Computed values

We ran rev-vdW-DF2//r2SCAN+rVV10 on the removal of one surface atom as SiH2(g) on Si(111):H with one H on every top-layer Si atom, plus 5.2 adsorbed H per nm² (surface area of 1.15 nm² per cell) (remark: not checked against measurements; a rebuilt layer, which a real surface needn't reach; an upper bound) and found that its removal energy (at the easiest site found, with any ligands taken from the surface) is 2.78 eV.